DFT results

wurtzite GaN (P63mc), Ge on N's site, charge 0, spin 1/2, about C1 symmetry, nucleus: Ga with 4 N at 1.92 to 1.95 Å, 5.01 Å from the atom with the most spin by DFT-HSE06 (remark: the isotropic part lacks core polarization) -> ⁶⁹Ga principal hyperfine coupling constant (smallest in magnitude) 15.5 MHz, middle principal value of A(⁶⁹Ga) by magnitude 16.5 MHz, ⁶⁹Ga principal hyperfine coupling constant (largest in magnitude) 25.6 MHz